Simulation summary

compound & symmetry & system & theory & result \\
\hline
orthorhombic Hf2 Ir1 Pd1 Si2 & Pmc2$_1$ & m/n superlattice, m = 1, n = 1 & r2SCAN meta-GGA & mean interatomic distance between iridium and its 12 nearest neighbouring atoms 2.805 Å \\
monoclinic Ir1 Mg2 Ru1 Zn2 & Cm & m/n superlattice, m = 2, n = 2 & GGA-PBEsol & mean interatomic distance between iridium and its 12 nearest neighbouring atoms 2.745 Å; mean interatomic distance between ruthenium and its 12 nearest neighbouring atoms 2.751 Å \\